crystal  case  theory  maximum C-W-P angle [°]
gaseous W(CO)3(PH3)  name: tricarbonyl(phosphine)tungsten  ωB97X-D3(BJ)  177